Computed values

When the H_i defect in o-hafnium dioxide in #29 (net spin 1 μB at charge 0 and 0 μB at charge -1, in a metastable form at charge 0) is calculated with HISS + one-dimensional multiphonon theory with HSE06 coupling (remark: one charge is never the lowest (negative U); from an extrapolated curve; other routes probably dominate; near or past the s-wave limit, so it only shows fast capture; such values missed their lab check badly, and real capture can be far faster), the hole capture cross section by direct multiphonon emission at 300 K for the defect in charge state -1 is 2.8e-16 cm².